Simulation summary

crystal; symmetry; system; method; remark; result
BaCaTe2; R-3m; -; HSE06 hybrid DFT; -; theoretical energy gap 2.15 eV
nickel boride Ni5B2; C2/c; (11-3)-oriented surface, no spin; DFT (PBEsol); -; work function 5.11 eV
magnesium cadmium sulfide Mg5CdS6; C2/m; -; r2SCAN, averaged at 300 K, over all directions; -; average hole effective mass 0.68 m_0
Na3VO4; Pmn21; -; HSE06 hybrid DFT; -; theoretical energy gap 5.75 eV
half-Heusler TiRhSn; -; (331)-oriented surface; DFT (PBEsol); -; surface formation energy 1.37 J/m2
half-Heusler TbNiBi; -; neutral nickel vacancy defect; r2SCAN meta-GGA; 4f moments left out; change in net magnetic moment per vacancy 0.00 μB
praseodymium cobalt antimonide PrCoSb2; P4/nmm; -; r2SCAN meta-GGA; -; "elastic shear modulus 40 GPa; Young's modulus E 102 GPa"
FeCo4Al intermetallic; P4/nmm; -; r2SCAN meta-GGA; -; "theoretical density 7.77 g/cm3; E_hull (compound itself excluded from the hull) 21 meV/atom; cohesive energy (E_coh) 4.77 eV/atom; density of states at the Fermi level 0.60 per eV per atom"
sodium palladium oxide Na2PdO2; Immm; neutral oxygen vacancy defect; r2SCAN with the RPA's correction; -; formation energy of a neutral O vacancy including the random phase approximation correction 3.44 eV
La6GaSi2; P-62m; (10-10) surface; r2SCAN+rVV10; -; work function 2.68 eV
lithium titanium nitride LiTi4N4; I4/m; -; r2SCAN meta-GGA; -; cell volume per atom 10.5 Å³/atom
Pd2TlIn2 intermetallic; P-3m1; -; r2SCAN meta-GGA; -; E_f -0.39 eV/atom